Calculated properties

compound  system  method  remark  result
amorphous In-Ga-O with In:Ga = 3:1  O atom (bonded to 2 In and 1 Ga; 3.73 Å from the defect) at two interstitial H from a split H2 (charge 0; as one H on metal and a hydroxyl; the metals nearest to either H are In at 1.9 Å, In at 2.4 Å, Ga at 2.4 Å, In at 2.5 Å and In at 2.9 Å)  HSE06 on r²SCAN geometries  such values missed their lab check; a learned potential made the glass  quadrupole coupling C_Q of ¹⁷O 4.69 MHz
Tl-substituted Si3Ge (P-4m2, 2.08% of Si atoms replaced, dopant density 7.5×10²⁰ cm⁻³)  ordered alloy, periodic neutral dopants, site beside 2 Si and 2 Ge, undoped r2SCAN lattice, site symmetry mm2, no SOC  LAK on r²SCAN geometries  not checked against measurements; another form is close in energy, and other methods may prefer it  energy of the conduction valley at 0.33 of the way from Γ to Z relative to the band edge (undoped host) 0.156 eV; change on doping in the energy of the conduction valley at 0.33 of the way from Γ to Z relative to the band edge 0.003 eV